DFT results

formula  system  theory  remark  enthalpy of the singlet transition state for step 1 of 2 relative to the separated reactants at 298 K [kJ/mol]
gas-phase silylation reaction PtCl₂(CO)₂ + SiHCl₃ → Pt(SiCl₃)Cl(CO)₂ + HCl  -  PW6B95-D3(BJ)//ωB97X-D3(BJ)  not checked against measurements; a lower saddle may exist  124.6
the gas-phase protolysis Rh(hfac)(CO)2 + N2H4 → Rh(NH2NH)(CO)2 + Hhfac  Hhfac: hexafluoroacetylacetone (enol), hfac: hexafluoroacetylacetonate  r2SCAN-D4//ωB97X-D3(BJ)  the same calculation in ωB97M-V missed its lab check on activation energies; DFT didn't confirm the whole path  10.0